Simulation summary

formula & space group & case & functional & remark & result \\
\hline
protonolysis reaction WOF$_{4}$(g) + N$_{2}$H$_{4}$(g) → WO(NH$_{2}$NH)F$_{3}$(g) + HF(g) & - & - & r²SCAN-D4//ωB97X-D3(BJ) & the same calculation in ωB97M-V missed its lab check on transition metals' reaction enthalpies & ΔH$_{rxn}$ at 298 K 21.3 kJ mol⁻¹ \\
decomposition SiFI$_{2}$* → SiFI* + I* over Ni-terminated δ-Ni$_{2}$Si(100), indexed with b < a < c & - & - & harmonic transition-state theory on r²SCAN+rVV10//rev-vdW-DF2 & the same calculation in rev-vdW-DF2 missed its lab check on barriers; an adsorbate has partly split; no saddle, as the path falls straight to the products & log10 of the reverse rate constant in s⁻¹ at 300 °C, per site at unit coverages 4.9 \\
amorphous In-Ga-Zn-O (In:Ga:Zn = 1:3:2) & - & O atom (of a hydroxyl; neighbours Ga at 1.91 Å (which has 4 O), Ga at 1.95 Å (4 O); H at 0.993 Å; 0.99 Å from the defect) at interstitial H (charge +1; as a hydroxyl; nearest metals Ga at 2.4 Å, Ga at 2.5 Å, Ga at 2.5 Å, Ga at 2.7 Å and In at 3.2 Å) & LAK on r²SCAN geometries & such values missed their lab check; a learned potential made the glass & ¹⁷O quadrupole coupling constant (C_Q) 6.40 MHz; EFG asymmetry parameter η 0.44 \\
overlayer of CO on Si-terminated MnP-type RhSi(011) (axes b < a < c) & - & 1.58 nm² of surface per periodic cell & rev-vdW-DF2 & - & work function at an adsorbate density of 10.1 nm⁻² 5.09 eV; mean net charge per adsorbate from Bader analysis, coverage 10.1 per nm² -0.32 e; work function at an adsorbate density of 10.7 nm⁻² 5.10 eV; mean net charge per adsorbate from Bader analysis, coverage 10.7 per nm² -0.31 e; work function at an adsorbate density of 11.4 nm⁻² 5.08 eV; mean net charge per adsorbate from Bader analysis, coverage 11.4 per nm² -0.30 e \\
the reaction CH3CH2CH2* → CH3CHCH2* + H* on Mo(111) & - & - & r²SCAN+rVV10//rev-vdW-DF2 & the same calculation in rev-vdW-DF2 missed its lab check & forward activation barrier from the adsorbed reactant 0.44 eV \\
alpha-quartz SiO2 & P3221 & interstitial N, net spin 0 μB at charge +1 and 1 μB at charge 0 & r²SCAN & such values missed their lab check & reorganisation energy λ for q = +1, starting at the q = 0 equilibrium geometry 1.29 eV; S$_{HR}$ in charge state +1, from the geometry of charge state 0 22; 1D effective phonon energy ħΩ, charge +1, +1/0 CCD 51 meV; reorganisation energy λ for q = 0, starting at the q = +1 equilibrium geometry 1.47 eV; S$_{HR}$ in charge state 0, from the geometry of charge state +1 24; 1D effective phonon energy ħΩ, charge 0, +1/0 CCD 54 meV \\
polar orthorhombic (Pca21) ZrO$_{2}$ with In on 3.12% of the cation sites and Nb on 3.12% of the cation sites & - & no applied stress, one SQS realization with cell contents Zr$_{30}$InNbO$_{64}$ & HSE06 & not checked against measurements & theoretical energy gap (counting any defect levels) 4.78 eV \\
4H-silicon carbide & - & Y$_{\mathrm{Si}}$ center, 4H polytype, charge 0, spin 1/2, on the quasi-cubic site of Si, about Cs symmetry, nucleus: Si with 4 C at 1.86 to 1.91 Å, 1.88 Å from the atom with the most spin, mean of 3 alike & HSE06 & the isotropic part lacks core polarization & eigenvalue of A(²⁹Si) closest to zero 24.8 MHz; intermediate-magnitude principal value of the ²⁹Si hyperfine tensor 25.3 MHz; largest-magnitude principal component of A(²⁹Si) 26.5 MHz \\
gaseous BH2I⁺ & - & doublet, cation of: iodoborane & ωB97X-D3(BJ) & - & Hirshfeld charge on B 0.26 e; Hirshfeld charge q(H) per atom 0.02 e; Hirshfeld charge on I 0.70 e; Hirshfeld spin on B 0.03; Hirshfeld atomic spin population of each H 0.03; Hirshfeld spin on I 0.91 \\
gas-phase reaction BiCl2(OiPr) → BiCl2 + OiPr & - & - & CCSD(T)//PBE0-D3(BJ) & not checked against measurements & bond dissociation energy at 298 K (as an enthalpy) 271.2 kJ mol⁻¹ \\
gas-phase dissociation Si(NH2)(OMe) → Si(NH2) + OCH3 & - & - & ωB97M-V//ωB97X-D3(BJ) & not checked against measurements & dissociation energy at 0 K 4.63 eV \\
gas-phase dissociation Rh(MeCp)(CO) → Rh(CO) + MeCp & - & - & PBE0-D3(BJ)//ωB97X-D3(BJ) & not checked against measurements; a ground state's spin is unsure & dissociation energy at 0 K 2.90 eV \\
Ti adatom on bare AlN(10$\bar{1}$0) & - & - & transition-state theory on HSE06//r²SCAN+rVV10 with r²SCAN+rVV10's prefactor & the same calculation in r2SCAN+rVV10 missed its lab check on barriers; the adatom is metastable, as it's lower once it enters or rearranges the surface; the program warned about an electronic state; assumes that the spin changes freely along the path & single-path hopping rate in the most favorable direction at 25 °C 34 s⁻¹; single-path hopping rate in the most favorable direction at 100 °C 6700 s⁻¹; single-path hopping rate in the most favorable direction at 250 °C 2.8e+06 s⁻¹; single-path hopping rate in the most favorable direction at 400 °C 7.7e+07 s⁻¹ \\
Ta(NH)Cl$_{4}$* → TaNCl$_{4}$* + H* on the N-terminated ε-TaN(10$\bar{1}$1) surface & - & - & harmonic transition-state theory on rev-vdW-DF2 & this method missed its lab check on barriers; a bond is so stretched that an adsorbate may be little more than its pieces; the barrier may be far too high, as the path may not begin at the reactant's lowest pose & log₁₀ of the forward rate constant k$_{f}$ (s⁻¹) at 200 °C -6.9; log₁₀ of the forward rate constant k$_{f}$ (s⁻¹) at 300 °C -3.5; log₁₀ of the forward rate constant k$_{f}$ (s⁻¹) at 400 °C -1.2 \\
an isolated pair of neutral Ba and Re atoms & - & lowest electronic state found, spin-unrestricted & scalar-relativistic r²SCAN & - & ⟨S**2⟩ at r = 1.5 Å 0.75; ⟨S**2⟩ at r = 1.6 Å 0.75; ⟨S**2⟩ at r = 1.8 Å 0.76; ⟨S**2⟩ at r = 2 Å 3.82; ⟨S**2⟩ at r = 2.2 Å 3.88; ⟨S**2⟩ at r = 2.4 Å 3.91 \\
amorphous Si3N4 with 4.3 NH2 and 4.3 NH per nm² & - & C atom (in C6H18HfN3; bonded to 3 H and N; one of 6 alike) of the adsorbed product of the step N-H* + Hf(NMe2)4 → N-Hf(NMe2)3* + HNMe2, coverage 0.86 per nm² & HSE06 ΔSCF on r²SCAN+rVV10 geometries & not checked against measurements; one small patch, and a learned potential made the glass; the surface is metastable, as it has a lower form; the product may have lower forms & C 1s BE shift from C attached to 3 H and one N in TDMAHf vapor -1.08 eV \\
[CoF$_{2}$(H$_{2}$O)$_{4}$] (solvent: water) & - & octahedral quartet, three unpaired electrons & ωB97M-V/SMD//B3LYP-D4 with no outer waters & - & Co IAO atomic charge 1.44 e; mean q$_{IAO}$ per F ligand -0.85 e; average IAO charge per water ligand 0.07 e; intrinsic atomic orbital (IAO) charge of the most positive hydrogen 0.426 e; Co spin population 2.80 \\
RhH(CO)$_{4}$* dissociation into RhH(CO)$_{3}$* and CO* on Rh(111) & - & - & harmonic transition-state theory on RPBE//rev-vdW-DF2 & a bond is so stretched that an adsorbate may be little more than its pieces; the barrier may be far too high, as the path may not begin at the reactant's lowest pose; it probably has a faster way to split & log₁₀ of the forward rate constant k$_{f}$ (s⁻¹) at 200 °C 9.7; log₁₀ of the forward rate constant k$_{f}$ (s⁻¹) at 300 °C 10.2; log₁₀ of the forward rate constant k$_{f}$ (s⁻¹) at 400 °C 10.5 \\
amorphous InGaZnO4 of low density (5.53 g/cm³) & - & Zn atom (with a share of the trapped electrons; neighbours O at 1.99, 2.02 and 2.15 Å; nearest metal Ga at 2.44 Å; 2.67 Å from the defect) at an O vacancy holding one H (charge -1; as H on metal; the missing O was bonded to 2 In and 1 Zn; nearest metals In at 2.0 Å, In at 2.1 Å, Zn at 2.7 Å, Zn at 3.5 Å and In at 3.6 Å) & r²SCAN & not checked against measurements; a learned potential made the glass; it may ionize in a larger cell; metals trap two of the electrons, and in HSE06 such forms are almost never as stable as charge +1; without the cell's charged background, about 0.2 eV higher per unit of positive charge; with the core hole its sign may differ & initial-state ΔBE(Zn 1s) vs. the Zn mean in the defect-free film 0.57 eV; initial-state Zn 1s core-level binding energy shift relative to the same atom in the defect-free structure 0.90 eV \\
bare Si0.5Ge0.5(100), with buckled dimers (p(2×2)) versus amorphous SiO2 with 4.1 OH per nm² & - & initial uptake of AsH3 with no inhibitor, 10 Pa precursor partial pressure & transition-state theory on HSE06-D3(BJ)//r²SCAN+rVV10 (no better than guessing on published processes) & r2SCAN+rVV10 missed its lab check on sticking probabilities; first steps on ideal surfaces, not a film's selectivity; one patch of a glass that a learned potential made; the limits are for a further step that takes 1 s or no time; the slab has a lower form; this approach missed its lab check on selectivity; uptake on bare SiGe may be too low & log10[r$_{uptake}$(bare SiGe)/r$_{uptake}$(SiO$_{2}$)] at 400 °C (lower bound) 13.6; log10[r$_{uptake}$(bare SiGe)/r$_{uptake}$(SiO$_{2}$)] at 500 °C (lower bound) 10.2; log10[r$_{uptake}$(bare SiGe)/r$_{uptake}$(SiO$_{2}$)] at 600 °C (lower bound) 7.5; log10 uptake rate ratio (bare SiGe over SiO$_{2}$, 400 °C, upper bound) 20.4; log10 uptake rate ratio (bare SiGe over SiO$_{2}$, 500 °C, upper bound) 18.0; log10 uptake rate ratio (bare SiGe over SiO$_{2}$, 600 °C, upper bound) 16.2 \\
Si(001)-(2×1)-H surface & - & reaction H(g) + H* → H2(g) (abstraction by a radical) at a surface Si atom, cell cross-section 2.36 nm² parallel to the surface & ωB97M-V//r²SCAN+rVV10 with a CCSD(T) cluster correction & not checked against measurements & net reaction energy including product desorption, from separated reactants to separated products -1.04 eV; energy of the adsorbed products relative to the separated reactants, before desorption -1.08 eV; product desorption energy 0.03 eV \\
polar orthorhombic (Pca21) ZrO2 with La on 12.5% of the cation sites and compensating vacancies on 3.12% of the O sites & - & stress-free, one quasi-random Zr28La4O62 cell & r²SCAN+rVV10 & the polar phase is strongly distorted & effective coordination number (ECN) of La 7.3; mean bond length around La 2.429 Å; effective coordination number (ECN) of Zr 6.5; mean bond length around Zr 2.145 Å; effective coordination number (ECN) of O 3.3; mean bond length around O 2.161 Å \\
orthorhombic La$_{4}$Al$_{5}$Br$_{2}$ & Cmmm, no. 65 & r²SCAN geometry, c < a < b setting & PBEsol & - & v$_{F}$ (Fermi-surface average) 3.00 ×10⁵ m/s \\
C-type yttrium oxide & - & Cl$_{\mathrm{O}}$ center, best-case growth conditions for incorporation, μ_Cl = -3.87 eV and μ_O = -6.46 eV with the elemental standard states as zero & r²SCAN with HSE06 band edges & not checked against measurements & formation energy (charge +1, Fermi level at VBM) -2.84 eV; formation energy (charge -1, Fermi level at VBM) 7.46 eV; formation energy (E$_{F}$ = E$_{g}$/2) -0.01 eV \\
Zn-Mo co-doped wurtzite AlN with 12.5% Zn and 4.17% Mo on the cation sites & - & zero pressure, single Al$_{40}$Zn$_{6}$Mo$_{2}$N$_{48}$ SQS realization, lowest switching path found with all atoms free to move independently, 48 f.u. & LDA & not checked against measurements & switching barrier E$_{b}$ 88.6 meV per formula unit \\
additional silver atom in the amorphous SiO$_{2}$ matrix & - & mean over the most stable site of each cell & HSE06 on r²SCAN geometries & not checked against measurements; a learned potential made the glass; an electronic state is unsure; inside a band & charge-state transition level (2+/+) referenced to the VBM -0.83 eV \\
amorphous In2O3 & - & In atom (neighbours O at 2.12, 2.14, 2.18, 2.21, 2.22 and 2.29 Å; nearest metal In at 3.00 Å; 4.63 Å from the defect) at an O vacancy holding one H (charge 0; as H on metal; the missing O was bonded to 3 In; nearest metals In at 1.6 Å, In at 2.1 Å, In at 2.4 Å, In at 3.1 Å and In at 3.8 Å) & LAK on r²SCAN geometries & a learned potential made the glass; this form is never the stable one in HSE06 & s-projected atomic spin population (PAW sphere) 0.003 electrons; l = 1 projected spin population in the atom's PAW augmentation sphere 0.003 electrons; d contribution to the atomic spin moment inside the PAW sphere 0.002 electrons \\
gas-phase reaction P(NMe2) → P + NMe2 & - & - & a collision-limit estimate on PBE0-D3(BJ) & not checked against measurements & upper limit of log10 k∞ (k∞ in s⁻¹) at 200 °C -13.2; upper limit of log10 k∞ (k∞ in s⁻¹) at 300 °C -7.9; upper limit of log10 k∞ (k∞ in s⁻¹) at 400 °C -4.2 \\
bare Si$_{0.75}$Ge$_{0.25}$(001)-2×1 surface, epitaxially strained to silicon (−1.0%) & - & reaction B (adatom) + Si (top layer) → B (top layer) + Si (adatom) (an adatom's exchange into the top layer), cell cross-section 2.36 nm² parallel to the surface & r²SCAN+rVV10 & not checked against measurements; one random arrangement of the alloy & reaction energy -0.29 eV; reaction energy for forming the product at the most favorable site found -0.49 eV \\
polar orthorhombic (Pca21) HfO2 with La on 6.25% of the cation sites, Si on 3.12% of the cation sites and compensating vacancies on 1.56% of the O sites & - & stress-free, one quasi-random Hf29La2SiO63 cell & r²SCAN+rVV10 & not checked against measurements; a more distorted form of the stress-free polar phase is lower & theoretical energy gap (counting any defect levels) 4.44 eV \\
gaseous TiF & - & name: titanium monofluoride & binary-encounter-Bethe (BEB) theory on Hartree-Fock orbitals with an ωB97M-V threshold & not checked against measurements; Hartree-Fock's electronic state may differ from DFT's & peak electron-impact total ionization cross section (TICS) 5.04 Å²; energy of the electron-impact ionisation cross-section maximum 75 eV \\
gas-phase ion-pair formation e⁻ + C6F14 → n-C4F9⁺ + C2F5⁻ + e⁻ & - & parent molecule: perfluorohexane & PBE0-D3(BJ)//ωB97X-D3(BJ) & not checked against measurements & thermodynamic energy threshold E$_{thr}$ at 0 K 10.72 eV \\